| Crystal | Space group | Case | Theory | Result |
|---|---|---|---|---|
| Ge | Fd-3m, no. 227 | ordered In-for-Ge substitution (1 per 16 Ge sites), neutral Ge15In cell of symmetry F-43m, in shear on (111) along [11-2], other stresses relaxed | RPBE | Cauchy shear stress τ under 21% shear deformation 4.14 GPa; Cauchy shear stress τ under 24.5% shear deformation 4.31 GPa; Cauchy shear stress τ under 28% shear deformation 4.23 GPa; Cauchy shear stress τ under 31.5% shear deformation 4.13 GPa |
| Ni2Si | Pnma | Co2Si-type structure, axes b < a < c, in shear on (010) along [001], other stresses relaxed | DFT (PBEsol) | Cauchy shear stress τ under 19.8% shear deformation 6.20 GPa; Cauchy shear stress τ under 21% shear deformation 6.19 GPa; Cauchy shear stress τ under 22.8% shear deformation 6.03 GPa; Cauchy shear stress τ under 24.5% shear deformation 5.73 GPa |